{"formula": "C20H8N2S4", "sg": "P21/c", "xc": "r2SCAN+rVV10", "main component Vzz of the EFG tensor at N [×10²¹ V/m²]": -9.04, "EFG asymmetry parameter η at the N site": 0.22, "unsigned quadrupole coupling constant (QCC) of N [MHz]": 4.47, "frequency of the uppermost N NQR line [MHz]": 3.59}
{"formula": "metavariscite (AlPO4·2H2O)", "xc": "r²SCAN", "main component Vzz of the EFG tensor at Al [×10²¹ V/m²]": 0.25, "EFG asymmetry parameter η at the Al site": 0.84, "unsigned quadrupole coupling constant (QCC) of Al [MHz]": 0.902, "frequency of the uppermost Al NQR line [MHz]": 0.245, "main component Vzz of the EFG tensor at P [×10²¹ V/m²]": 0.50, "EFG asymmetry parameter η at the P site": 0.51}
{"formula": "RaYbF5", "sg": "C2/c", "xc": "r²SCAN", "main component Vzz of the EFG tensor at Ra [×10²¹ V/m²]": 9.55, "EFG asymmetry parameter η at the Ra site": 0.85}
{"formula": "Zr5VRu4", "sg": "P4/mmm", "xc": "r²SCAN", "main component Vzz of the EFG tensor at V [×10²¹ V/m²]": 4.36, "EFG asymmetry parameter η at the V site": 0.00, "unsigned quadrupole coupling constant (QCC) of V [MHz]": 5.48, "frequency of the uppermost V NQR line [MHz]": 1.17}
{"formula": "LaHfF7", "sg": "P21", "xc": "r²SCAN", "main component Vzz of the EFG tensor at La [×10²¹ V/m²]": -7.12, "EFG asymmetry parameter η at the La site": 0.94, "unsigned quadrupole coupling constant (QCC) of La [MHz]": 35.5, "frequency of the uppermost La NQR line [MHz]": 6.87, "main component Vzz of the EFG tensor at Hf [×10²¹ V/m²]": 3.28, "EFG asymmetry parameter η at the Hf site": 0.71}
{"formula": "MgPdP", "sg": "P-62m", "xc": "r²SCAN", "main component Vzz of the EFG tensor at Mg [×10²¹ V/m²]": 0.23, "EFG asymmetry parameter η at the Mg site": 0.39, "unsigned quadrupole coupling constant (QCC) of Mg [MHz]": 1.12, "frequency of the uppermost Mg NQR line [MHz]": 0.327}
{"formula": "CaAlGe2", "sg": "P-3m1", "xc": "r²SCAN", "main component Vzz of the EFG tensor at Ca [×10²¹ V/m²]": 0.61, "EFG asymmetry parameter η at the Ca site": 0.00, "unsigned quadrupole coupling constant (QCC) of Ca [MHz]": 0.598, "frequency of the uppermost Ca NQR line [MHz]": 0.128, "main component Vzz of the EFG tensor at Al [×10²¹ V/m²]": 0.55, "EFG asymmetry parameter η at the Al site": 0.00}
{"formula": "CsCaBiCl6", "sg": "P312", "xc": "r2SCAN+rVV10", "main component Vzz of the EFG tensor at Cl [×10²¹ V/m²]": 8.12, "EFG asymmetry parameter η at the Cl site": 0.38, "unsigned quadrupole coupling constant (QCC) of Cl [MHz]": 16.1, "frequency of the uppermost Cl NQR line [MHz]": 8.22}